{"formula": "Ca2Pt7GaP3", "sg": "F222", "case": "Sb substituting for P (4-fold site), 1 in 12", "xc": "r2SCAN meta-GGA", "D(E) averaged from about 0.4 eV below to about 0.4 eV above E_F [states/eV per atom]": 0.329}
{"formula": "CuPt-ordered In2PAs", "sg": "R3m", "case": "(11-20) surface, 8.5 Å film", "xc": "DFT (PBEsol)", "VBM depth below vacuum [eV]": 5.07}
{"formula": "CdGa2GeN4", "sg": "I-42m", "xc": "r2SCAN meta-GGA", "remark": "doubtful", "hole effective mass (harmonic mean over directions) [m_0]": 0.406}
{"formula": "Sc4Ru3Fe (1 0 0) surface", "sg": "I4/mmm", "case": "t_film = 11.2 Å", "xc": "MACE-MPA-0 (machine-learned potential)", "surface formation energy [J/m2]": 1.67}
{"formula": "NbIr", "sg": "Pmma", "case": "Fe substituting for Nb (Fe_Nb) (site 2 of 2), 1 in every 12 substituted", "xc": "r²SCAN+rVV10", "remark": "doubtful", "total spin magnetic moment of the cell [μB]": 2.062}
{"formula": "TiMo3 (1 1 0) surface", "sg": "Fm-3m", "case": "t_film = 6.6 Å", "xc": "r2SCAN meta-GGA", "surface formation energy [J/m2]": 2.82}
{"formula": "CrIr", "sg": "P-6m2", "case": "Rh substituting for Ir, 1 in 18", "xc": "DFT (PBEsol)", "D(E) averaged from about 0.4 eV below to about 0.4 eV above E_F [states/eV per atom]": 0.930}
{"formula": "Sc5GeSe5 (1 0 0) surface", "sg": "C2/m", "case": "t_film = 11.4 Å", "xc": "HSE06 hybrid DFT", "work function φ [eV]": 3.62}
{"formula": "ZrTiSnS6", "case": "neutral Sn antisite on the Ti site (Sn_Ti) in a sheet, 36-atom host supercell", "xc": "HSE06 hybrid DFT", "electron affinity [eV]": 5.55}
{"formula": "YAgS2", "sg": "P2_12_12_1", "case": "Zr substituting for Y (Zr_Y), 25% Zr substitution", "xc": "DFT-LDA", "remark": "doubtful", "total spin magnetic moment of the cell [μB]": 0.064, "max. atomic spin moment m_s [μB]": 0.026}
{"formula": "ZnCd3Hg4Te8", "sg": "Cm", "xc": "Stillinger-Weber (force field)", "aggregate shear-wave velocity V_S [km/s]": 1.571, "Debye temperature from elastic constants [K]": 163.3}
{"formula": "Pd8Al2Sb", "sg": "C2/m", "case": "(100) surface, 6.6 Å film", "xc": "BEEF-vdW", "D(E) averaged from about 0.2 eV below to about 0.2 eV above E_F [states/eV per atom]": 0.487}
{"formula": "Ti4CuBi2 (1 0 0) surface", "sg": "I4/mcm", "case": "t_film = 10.5 Å", "xc": "PET-MAD-S 1.6 (machine-learned potential)", "surface formation energy [J/m2]": 1.40}
{"formula": "RuRhCoAl3", "sg": "P3m1", "xc": "MACE-MPA-0 (machine-learned potential)", "shear modulus (VRH average) [GPa]": 117.0, "VRH-averaged elastic modulus E [GPa]": 293.3, "elastic tensor component C11 [GPa]": 359.8, "elastic tensor component C12 [GPa]": 119.5, "elastic tensor component C13 [GPa]": 112.4, "elastic tensor component C33 [GPa]": 372.4}
{"formula": "Hf4ZrS9Te", "sg": "P3m1", "case": "neutral Hf vacancy (site 1 of 4), 45-atom cell, from the pure elements", "xc": "optB88-vdW", "remark": "doubtful: it includes the strain energy of another functional's geometry", "energy of formation [eV]": 4.43}
{"formula": "Mg2TiAu3", "sg": "P4/mmm", "xc": "MS-PBEl", "D(E) averaged from about 0.2 eV below to about 0.2 eV above E_F [states/eV per atom]": 0.479, "electron spin polarization in an energy window around E_F [%]": 15.46, "max. atomic spin moment m_s [μB]": 0.777}